Calculated properties

Crystal	Space group	Functional	Lightness (L*)	CIE a*	CIELAB b*	C*_ab
RaHg5	P6/mmm, #191	r²SCAN	74	5	-5	7